{"formula": "tetragonal intermetallic Pt4CuZn3", "sg": "I4/mmm", "xc": "vdW-DF2", "theoretical energy gap [eV]": 0.00}
{"formula": "Ta5V2", "sg": "R-3m", "xc": "OFR2", "theoretical energy gap [eV]": 0.00}